Calculated properties

zinc aluminate spinel, ε_biax = -3% in the (110) plane, all other strains zero / SCAN0 / theoretical direct band gap: 7.534 eV